AlSiTe₃ (C2/m), +1.5% biaxial strain in the (001) plane | r²SCAN+rVV10 | lowest ω_opt(Γ) (< 0 if imaginary) 65.83 1/cm
KZrNO₅ (C2/c) | r²SCAN+D3(BJ)-ATM (remark: doubtful: it includes the strain energy of another functional's geometry) | E_form -1.59 eV/atom
NaAuBaTeSe (P2) | r²SCAN+D3(BJ) | theoretical bandgap 2.25 eV
Pb₂Ti₃O₈ (C2/m) | HSE06 | theoretical bandgap 2.91 eV
ZrCuSi2 (P4/nmm) | MS-B86bl | E_form -0.51 eV/atom
NiIr₂ (P3̄m1) | PBEsol | ρ × λ (directional average) 4.531 10⁻¹⁶ Ω m² | ρλ figure of merit for basal-plane transport 4.407 10⁻¹⁶ Ω m² | bulk resistivity × MFP, c direction 4.799 10⁻¹⁶ Ω m²
ordered Mg₀.₅Zn₀.₅S (P3m1) | HSE06 | theoretical E_g^dir 3.666 eV
Ga₂Al₅As₅Bi₂ (R3m) | PBEsol | single-crystal elastic constant C33 112.1 GPa | single-crystal elastic constant C44 26.24 GPa | VRH Poisson's ratio 0.287 | v_L (polycrystal) 4.435 km/s | aggregate shear-wave velocity V_S 2.425 km/s | θ_D from elastic constants 274.9 K